MgSiO3 in Ibam, +3.38% shear strain between [001] and [010]; HSE06; frequency of the lowest Γ-point optical mode (negative values denote imaginary frequencies) 25.99 cm⁻¹
Co2FeAl in Fm-3m, -1.2% uniaxial strain along [001]; HSE06; frequency of the lowest Γ-point optical mode (negative values denote imaginary frequencies) 239.2 cm⁻¹
Mg2La2Li2Si3Ge in C2; PET-MAD-S 1.6 (machine-learned potential); frequency of the lowest Γ-point optical mode (negative values denote imaginary frequencies) 76.42 cm⁻¹
CsScS2O8 in No. 164, keeping the RbScS2O8 lattice; LDA; frequency of the lowest Γ-point optical mode (negative values denote imaginary frequencies) -97.50 cm⁻¹; mean clamped-ion dielectric constant 2.853; directionally averaged long-wavelength refractive index 1.689; optical anisotropy Δn (ne − no) -0.040; vs experiment: unstrained CsScS2O8 (trigonal, anhydrous alum type, P321): refractive index = 1.558 (single crystal, at 589 nm, in the basal plane)